Within DFT (r2SCAN), Ru at the Σ5 symmetric tilt grain boundary on the (210) plane with [001] tilt axis in fcc Cu (substituting on the most open Cu site, one solute atom per 0.86 nm²) (remark: this method missed its lab check) is found to have a solute segregation energy, referenced to a substitutional site in bulk Cu (negative values favour segregation) of -0.08 eV.